TiSnS₄ (space group No. 10), isolated sheet, 1 layer by DFT-LDA (remark: doubtful: it includes the strain energy of another functional's geometry) -> ΔEf -0.85 eV/atom
Pb5S4Te (space group C2/m) by GGA-PBE -> ΔEf -0.50 eV/atom